First-principles data

When Cr on Ga's site at the As core of the Lomer edge dislocation in GaAs [F-43m] (Burgers vector 1/2⟨110⟩, line along ⟨110⟩, glide plane (001), core structure: 5/7 ring, one defect per 16.0 Å of line) is calculated with r²SCAN (remark: the crystal between the cell's cores is strongly sheared), the d_min(Cr–X) in bulk, X = any neighboring atom, charge state -1 is 2.46 Å, the Löwdin atomic charge on Cr in the bulk (q = -1) is 0.86 e and the Hirshfeld magnetic moment of Cr in the bulk in charge state -1 is 3.57 Bohr magnetons.